Calculated properties

[r2SCAN meta-GGA] AlNbNi (space group Amm2, no. 38): avg. Bader charge (Nb) = 0.66 e, avg. Bader charge (Ni) = -1.59 e, avg. Bader charge (Al) = 0.93 e
[r2SCAN meta-GGA] Au2Pd3Ti2 (space group C2/m, no. 12): interband ε_2 at 3 eV = 24, interband ε_2 at 5 eV = 6.8